Computed values

At the DFT-PBEsol level, ZrTi3Si3Ge (Pm) shows a volume per atom of 15.5 A^3/atom.
According to rev-vdW-DF2, Sr2NbSnO6 (P4/mmm) (at 12 GPa) has a volume per atom of 12.9 A^3/atom.